First-principles data

- α-cristobalite SiO₂(101) with 4.9 Q³ silanols/nm², surface O atom (bonded to Si, and to Zn of the adsorbate; 0.3 Å below the adsorbate-free surface's top heavy atom) beside the adsorbed product of the step O-ZnMe* + H → O-Zn(CH2)* + H2 (earlier: ZnMe2 binds at O-H and loses Me as CH4), adsorbed at a surface density of 0.61 × 10¹⁴ per cm²: r2SCAN+rVV10 (remark: the product may have lower forms) length of the O–Si bond 1.60 Å, oxygen–zinc bond distance to the adsorbate 1.82 Å